Calculated properties

| Formula | System | Theory | Remark | Shortest distance from the molecule's Al to an inhibitor's C [Å] | Height of the precursor's Al above the undisturbed layer's top heavy atom [Å] | Net Bader charge of the adsorbed molecule [e] |
|---|---|---|---|---|---|---|
| amorphous SiO2 with 4.1 OH per nm² | isopropoxodimethylaluminium adsorbed on a full inhibitor layer of (dimethylamino)trimethylsilane (bound by SiMe3(NMe2) + H* → SiC3H9* + C2H7N; 2.8 per nm²), 1.45 nm² cell | r2SCAN+rVV10 | one patch of a glass that a learned potential made; the slab has a lower form | 2.76 | -0.1 | 0.01 |